{"compound": "HCN on the Si/Ti-terminated (0001) surface of Ti5Si3", "method": "optB88-vdW//rev-vdW-DF2", "remark": "the same calculation in rev-vdW-DF2 missed its lab check; its magnetic state may differ from rev-vdW-DF2's; the program warned about an electronic state", "adsorption energy (negative values indicate binding) [eV]": -4.06, "formation energy taking CH4(g), NH3(g) and H2(g) as reference states [eV]": -0.97}
{"compound": "SiMeCl3 adsorbed on TiN(111), with a full layer of NH in the places of the next N", "system": "molecular adsorption, coverage 1.08 nm⁻²", "method": "vdW-DF2", "remark": "not checked against measurements; an idealized termination", "E_ads (negative for stable adsorption) [eV]": -0.42}